The initial uptake of MoCl5 after the inhibitor butyl(dimethylamino)dimethylsilane (100 Pa; a full layer wherever it stays) on bare Mo(110) versus amorphous Si3N4 with 4.3 NH2 and 4.3 NH per nm² (precursor at 10 Pa) was studied in transition-state theory on rev-vdW-DF2//r2SCAN+rVV10 (no better than guessing on published processes) (remark: this method missed its lab check on sticking probabilities; first steps on ideal surfaces, not a film's selectivity; one patch of a glass that a learned potential made; the slab has a lower form; this approach missed its lab check on selectivity; uptake on Mo(110) is rough; uptake on Si3N4 may be too high), where its decadic logarithm of the uptake rate ratio r(Mo(110))/r(Si3N4) at 250 °C equals 0.0 and its decadic logarithm of the uptake rate ratio r(Mo(110))/r(Si3N4) at 400 °C equals 0.5.